Computed values

r2SCAN predicts that KBiSSe (space group Cm) has an E_rel (reference: R3m ordering, 33% unlike pairs) of 4.036 meV per atom.
PBEsol predicts that KBiSTe (space group P21/m) has an E_rel (reference: R3m ordering, 33% unlike pairs) of 11.21 meV per atom.